DFT results

According to DFT (r2SCAN), sodium selenite (#147) (non-spin-polarized) has a formation energy of -1.56 eV/atom. As measured, Na2SeO3 (P21/c) has a formation enthalpy of -958.6 kJ/mol (298 K).
At the hybrid DFT (HSE06) level, BaCuP (P63/mmc) shows a formation energy of -0.88 eV/atom.
At the DFT (r2SCAN) level, CsCl-type LaCd shows a formation energy of -0.37 eV/atom.
According to DFT (r2SCAN), AgPd<sub>5</sub>S<sub>8</sub> (#216) has a formation energy of -0.28 eV/atom.